Computed values

Within r2SCAN, the (101) surface of Y4Si2O7S3 [I41/amd] (ending in half a plane of S over Si) is found to have a S surface-atom displacement along the outward normal, referenced to the slab center of -0.12 Å.

Within r2SCAN, the (100) facet of cementite-type tricobalt carbide (Co termination above C) is found to have a Co surface-atom displacement along the outward normal, referenced to the slab center of -0.21 Å.

The (101) facet of mullite-type Al₈O₅(BO₄)(BO₃)₃ (2 O termination above O, a half-occupied layer of Al₂O₂B₄, Al and 2 O) was studied in r2SCAN, where its O surface-atom displacement along the outward normal, referenced to the slab center equals -0.03 Å.

Within r2SCAN, the (01-12) facet of LaFeN₂ [P3₁21, No. 152] (N termination above N and FeN) is found to have a N surface-atom displacement along the outward normal, referenced to the slab center of -0.33 Å.

The (0001) facet of Zr₅AlSb₃ [P6₃/mcm, No. 193] (a half-occupied layer of Zr₂Al termination above Zr₃Sb₃) was studied in r2SCAN, where its Zr surface-atom displacement along the outward normal, referenced to the slab center equals -0.20 Å and its Al surface-atom displacement along the outward normal, referenced to the slab center equals 0.33 Å.

The (10-10) surface of GdAgSi [P-62m] (ending in half a plane of GdAgSi over Ag) was studied in r2SCAN, where its Gd surface-atom displacement along the outward normal, referenced to the slab center equals -0.09 Å, its Ag surface-atom displacement along the outward normal, referenced to the slab center equals -0.31 Å and its Si surface-atom displacement along the outward normal, referenced to the slab center equals -0.02 Å.

Within r2SCAN, the (012) surface of K2(OH)Br [P21/m] (ending in H (out of KHBr) over O, K, KBr (out of KHBr) and KHBr) is found to have a H surface-atom displacement along the outward normal, referenced to the slab center of 0.18 Å.

The (011) facet of BaMg₂O₃ [Immm, No. 71] (a half-occupied layer of Ba termination above O) was studied in r2SCAN, where its Ba surface-atom displacement along the outward normal, referenced to the slab center equals -0.22 Å.

The (101) surface of Cs2KCoF6 [Immm] (ending in half a plane of K over Cs) was studied in r2SCAN+U, where its K surface-atom displacement along the outward normal, referenced to the slab center equals -0.10 Å.

The (101) facet of Ba₂ZnF₆ [I4/mmm, No. 139] (a half-occupied layer of F termination above Ba) was studied in r2SCAN, where its F surface-atom displacement along the outward normal, referenced to the slab center equals -0.15 Å.

The (001) surface of La2ZnTiO6 [P21/c] (ending in half a plane of La2O2 over 2 O, ZnTi, 2 O, La2O2 and 2 O) was studied in r2SCAN, where its O surface-atom displacement along the outward normal, referenced to the slab center equals 0.00 Å and its La surface-atom displacement along the outward normal, referenced to the slab center equals -0.43 Å.

The (021) surface of Mg5Pd6Si [Cmmm] (ending in half a plane of Mg over Pd) was studied in r2SCAN, where its Mg surface-atom displacement along the outward normal, referenced to the slab center equals -0.15 Å.